Simulation summary

Compound & Space group & Case & Method & Remark & Result \\
\hline
Sb4SeS3Te2 & Pm & - & PET-OMat-S+D3(BJ) (machine-learned potential) & - & ΔE$_{f}$ -0.27 eV per atom \\
HfSiO4 & F-43m & (110) surface, 5.8 Å film & HSE06@PBE & - & E$_{vac}$ − E$_{VBM}$ 6.65 eV \\
Ge$_{2}$Pd$_{2}$Sr (100) surface & I4/mmm, tetragonal & 8.7 Å thin film & DFT (PBE) & - & average DOS within approximately ±0.2 eV of the Fermi level 0.573 states/eV per atom \\
MnSe & Fm-3m & (001) surface, 5.2 Å film & DFT (PBEsol) & not the ground state & mean distance to the closest neighbouring atom 2.602 Å; slab thickness between the outermost nuclei 3.034 Å; minimum distance between any two atoms 2.602 Å \\